DFT results

Crystal	Symmetry	System	Theory	Remark	WF [eV]
CoGeNiSi(100)	P2_1	13.7 Å slab	DFT (LDA)	-	4.71
CoGe2Ni(010)	Pmc2_1	11.9 Å slab	DFT-PBE	-	4.39
ordered Ta0.5Nb0.5As0.5P0.5(010)	Imm2	6.8 Å slab	DFT-r2SCAN	-	4.76
W3GeSi5	Fmm2	(100) surface, 6.8 Å film	DFT-PBE	-	4.37
NiPdSi2(010)	Pmn2_1	10.7 Å slab	DFT-PBEsol	-	4.77
Sn2GeSi	Cm	(010) surface, 8.2 Å film	r2SCAN+rVV10	-	4.43
PdPtW(100)	Imm2	6.9 Å slab	DFT-r2SCAN	-	4.90
Si6VW2(001)	Fmmm	6.8 Å slab	RPBE	-	4.34
orthorhombic CV2(010)	-	11.4 Å slab	DFT (LDA)	-	3.86
rock-salt yttrium monobismuthide(001)	Fm-3m	15.8 Å slab	DFT-PBEsol	-	4.05
ClINi	R3m	free-standing 2D crystal, 1L	DFT (LDA)	doubtful	4.89
Zr2Au	I4/mmm	(100) surface, 5.0 Å film	DFT-PBE	-	3.65